NaNbSeS in P-6m2, (11-20) surface, 5.1 Å film by PET-MAD-S 1.6 (machine-learned potential) -> surface energy 1.04 J/m^2